Calculated properties

We ran r2SCAN on Ni4ZnSn (C2/m) and found that its average Ni Bader charge is -0.17 e, its average Zn Bader charge is 0.25 e and its average Sn Bader charge is 0.45 e.

When ScCm₂TaO₇ (Imma, #74) is calculated with r2SCAN, the n-type DOS effective mass is 0.78 m_e, the N_c at 300 K is 1.7e+19 per cm³, the separation between the lowest conduction band and the next one of the same spin is 0.08 eV, the hole effective mass is 6.9 m_e, the hole density-of-states effective mass is 8.9 m_e and the effective density of states in the valence band at 300 K is 6.6e+20 per cm³.

We ran r2SCAN+rVV10 on Ca₂LaInTe₄ (P2/m, #10) and found that its per-atom electron population of the occupied La(5d) states is 1.8, its per-atom electron population of the occupied La(4f) states is 0.2, its E_F-referenced center of mass of the occupied La 4f partial DOS is -2.42 eV, its per-atom electron population of the occupied In(5s) states is 1.9, its E_F-referenced center of mass of the occupied In 5s partial DOS is -3.34 eV and its per-atom electron population of the occupied In(5p) states is 1.2.

We ran r2SCAN+U+rVV10 on AlCrCl6 (C2) and found that its onset of opposite-spin states below the top of the valence band is 0.33 eV and its opposite-spin CBM relative to the overall CBM is 1.09 eV.

We ran r2SCAN on YPtCu₄ (F4̄3m, #216) and found that its electric field gradient (EFG) V_zz at yttrium nuclei is 0.00 ×10²¹ V/m², its electric field gradient (EFG) V_zz at platinum nuclei is 0.00 ×10²¹ V/m², its electric field gradient (EFG) V_zz at copper nuclei is -2.39 ×10²¹ V/m², its EFG asymmetry (Cu) is 0.00, its absolute value of the nuclear quadrupole coupling constant of copper is 12.7 MHz and its Cu NQR frequency ν_NQR (highest line) is 6.35 MHz.

When C₁₂H₁₆F₄O₄ (P1̄, #2) is calculated with r2SCAN+rVV10, the average C Bader charge is 0.54 e, the average H Bader charge is 0.06 e, the average O Bader charge is -1.19 e and the average F Bader charge is -0.68 e.

When BaCe(PO₄)₂ (C2, #5) is calculated with r2SCAN, the per-atom electron population of the occupied Ba(5p) states is 6.0, the mean energy of the filled barium 5p states measured from the valence band edge is -9.85 eV, the per-atom electron population of the occupied Ce(5d) states is 1.3, the mean energy of the filled cerium 5d states measured from the valence band edge is -3.53 eV, the per-atom electron population of the occupied Ce(4f) states is 0.8 and the mean energy of the filled cerium 4f states measured from the valence band edge is -1.40 eV.

When BaMgSn₃ (I4̄m2, #119) is calculated with r2SCAN (remark: metallic, and in good metals electrons carry most of the heat), the Pugh's ductility index (B/G) is 6.82, the speed of sound (longitudinal) is 2.90 km s⁻¹, the v_t is 1.02 km s⁻¹, the mean sound velocity v_m is 1.16 km s⁻¹, the T_D is 109 K and the glass limit of κ_lat is 0.28 W m-1 K-1.

When CsRbYb₂Bi₂ (P4mm, #99) is calculated with r2SCAN+rVV10 shifted to the HSE06 gap, the ordinary index n_o at 589 nm (E ⊥ c) is 2.76 and the refractive index along the c axis at 589 nm is 2.70.

We ran r2SCAN+rVV10 shifted to the HSE06 gap on Ba₂LaGaS₅ (Cmc2₁, #36) and found that its refractive index in the long-wavelength limit is 2.27, its clamped-ion dielectric permittivity ε(∞) is 5.17, its refractive index at 589 nm is 2.39, its double refraction at long wavelengths is 0.060, its birefringence (λ = 589 nm) is 0.071 and its direct absorption onset at α = 1 μm⁻¹ is 2.64 eV.

We ran r2SCAN on Fe₃Ni₃Pd₂ (Pmmm, #47) and found that its electronic density of states at the Fermi level N(E_F) is 0.55 per eV per atom.

When TlInHfF₆ (P4₂nm, #102) is calculated with r2SCAN, the per-atom electron population of the occupied Tl(6s) states is 1.9, the mean energy of the filled thallium 6s states measured from the valence band edge is -2.91 eV, the per-atom electron population of the occupied Tl(6p) states is 0.4, the mean energy of the filled thallium 6p states measured from the valence band edge is -3.69 eV, the per-atom electron population of the occupied In(5s) states is 1.8 and the mean energy of the filled indium 5s states measured from the valence band edge is -0.83 eV.

We ran r2SCAN shifted to the HSE06 gap on BaCl₂F₈ (I4̄, #82) and found that its direct absorption onset at α = 1 μm⁻¹ is 5.55 eV, its calculated absorption onset relative to the band gap is 0.07 eV, its direct absorption onset at α = 10 μm⁻¹ is 6.41 eV, its direct-transition absorption coefficient α(589 nm) is 0.00 per μm and its ideal solar cell efficiency η (thickness L = 0.5 μm, direct absorption) is 0.0 %.

We ran r2SCAN on Ce(CO3)2 (I-42d) and found that its modulus of rigidity (G) is 36.5 GPa, its Young's modulus (Y) is 98.2 GPa, its transverse contraction ratio is 0.35, its crystallographic density D_x is 4.13 g/cm3, its K is 97.9 GPa and its universal anisotropy factor A_U is 2.0.

We ran r2SCAN+rVV10 on Na₂PtBr₆ (P2₁/c, #14) and found that its energy above the convex hull is 0.0 meV atom⁻¹, its cohesion energy is 2.93 eV atom⁻¹, its crystallographic density D_x is 5.00 g/cm3 and its E_form (SOC) is -1.007 eV atom⁻¹. Experimentally, Na2PtBr6 (phase not stated) has a formation enthalpy of -221.8 kcal/mol (298 K).

We ran r2SCAN on Ba₂Mg₂Al₁₅ (R3̄m, #166) and found that its cell volume per atom is 20.1 Å³/atom.

We ran r2SCAN on La₃Ge₂ (P4/mbm, #127) and found that its electric field gradient (EFG) V_zz at germanium nuclei is 10.2 ×10²¹ V/m², its EFG asymmetry (Ge) is 0.30, its absolute value of the nuclear quadrupole coupling constant of germanium is 48.3 MHz and its Ge NQR frequency ν_NQR (highest line) is 7.99 MHz.

We ran r2SCAN+SOC on Mg9Si5 (R-3) and found that its VB spin splitting is 0.00 meV, its coefficient α of the SOC-induced valence-band spin splitting is 0.00 eV Å, its spin-splitting energy ΔE (CB) is 0.00 meV and its CB spin-splitting coefficient α is 0.00 eV Å.

When Mg₂HfRh₃ (P3̄m1, #164) is calculated with r2SCAN, the total DOS at the Fermi energy calculated with SOC is 0.25 per eV per atom and the E_coh with spin-orbit coupling is 5.01 eV atom⁻¹.

When LaRuGa₃ (Pm3̄m, #221) is calculated with r2SCAN (remark: metallic, and in good metals electrons carry most of the heat), the Pugh's ductility index (B/G) is 1.90, the speed of sound (longitudinal) is 4.81 km s⁻¹, the v_t is 2.68 km s⁻¹, the mean sound velocity v_m is 2.98 km s⁻¹, the T_D is 333 K and the glass limit of κ_lat is 0.79 W m-1 K-1.

We ran r2SCAN on La4MgGa (Pm) and found that its magnetic moment is 0.11 Bohr magnetons per atom.

We ran r2SCAN+rVV10 on FeZr₆Br₁₄ (Cmce, #64) and found that its n-type DOS effective mass is 5.0 m_e, its N_c at 300 K is 2.8e+20 per cm³, its E_CB2 − E_CB1 is 0.00 eV, its hole effective mass is 3.5 m_e, its hole density-of-states effective mass is 6.7 m_e and its effective density of states in the valence band at 300 K is 4.3e+20 per cm³.

We ran r2SCAN on Sr₃Ga₂Sn₄ (C2/m, #12) and found that its mean imaginary part of the interband dielectric function from 800 to 2500 nm is 20.

We ran r2SCAN on MgCu₅In₇ (Imm2, #44) and found that its Cu 3d contribution to N(E_F) in states per eV per Cu atom is 0.076, its In 5s contribution to N(E_F) in states per eV per In atom is 0.10 and its In 5p contribution to N(E_F) in states per eV per In atom is 0.27.